First-principles data

+1% strained Pt3Sn/Ru(0001) surface at 150 °C by RPBE adsorption energies and vibrations in a desorption rate by detailed balance => desorption temperature T_des 172 K
−2% strained Pt3Sn/Pt(111) surface at 110 °C by RPBE adsorption energies and vibrations in a desorption rate by detailed balance => desorption temperature T_des 268 K
Pt3Au/Ir(111) at +2% strain, 120 °C by RPBE adsorption energies and vibrations in a desorption rate by detailed balance => desorption temperature T_des 317 K